Computed values

SiH$_2$Si + H⁻ channel of DEA to gaseous Si$_2$H$_3$, parent molecule: disilenyl radical
functional: r²SCAN-D4//ωB97X-D3(BJ)
remark: not checked against measurements
minimum energy thermochemically required for the reaction at 0 K: 2.25 eV